1. unsupported (-101) nanosheet comprising 8 cationic layers of m-HfO2 (P21/c), surface oxygen replaced by chlorine (2 Cl per O), 1 O exchanged per side per 35 Å²: r²SCAN+rVV10 (remark: not checked against measurements) effective coordination number in cation layer 1 (counted from the surface, mean of both faces) 5.8, effective coordination number in cation layer 2 (counted from the surface, mean of both faces) 6.7, effective coordination number in cation layer 3 (counted from the surface, mean of both faces) 6.7, effective coordination number in cation layer 4 (counted from the surface, mean of both faces) 6.8
2. a free-standing (-111) film of 8 cation layers cut from monoclinic (P21/c) Hf0.5Zr0.5O2, Hf and Zr in alternate planes, bare: r²SCAN+rVV10 (remark: not checked against measurements) effective coordination number in cation layer 1 (counted from the face with the higher vacuum level) 5.8, effective coordination number in cation layer 2 (counted from the face with the higher vacuum level) 6.8, effective coordination number in cation layer 3 (counted from the face with the higher vacuum level) 6.7, effective coordination number in cation layer 4 (counted from the face with the higher vacuum level) 6.7, effective coordination number in cation layer 5 (counted from the face with the higher vacuum level) 6.7, effective coordination number in cation layer 6 (counted from the face with the higher vacuum level) 6.7
3. T-phase (P42/nmc) ZrO2 (101) film with 6 layers of metal ions and vacuum on both sides, clean slab, indexed to a 3.6 × 3.6 × 5.2 Å bulk cell: r²SCAN+rVV10 (remark: not checked against measurements) effective coordination number in cation layer 1 (counted from the surface, mean of both faces) 6.0, effective coordination number in cation layer 2 (counted from the surface, mean of both faces) 6.9, effective coordination number in cation layer 3 (counted from the surface, mean of both faces) 6.8